DFT results

| Compound | Space group | Method | Result |
|---|---|---|---|
| LaSe2S | Cmcm | r2SCAN+D4 | formation energy -1.56 eV per atom |
| Mg2PN3 | Cmc21 | HSE06 with spin-orbit coupling where it matters, over all directions | effective mass of electrons 0.41 m_e |